Simulation summary

When Pt(cyclo[CCHCHCHCH])(CH3)3 adsorbed on Si-terminated PtSi(011) (axes b < a < c) is calculated with r²SCAN+rVV10//rev-vdW-DF2 (remark: the same calculation in rev-vdW-DF2 missed its lab check), the formation energy E_f with respect to solid platinum and gaseous CH₄ and H₂ is 8.10 eV.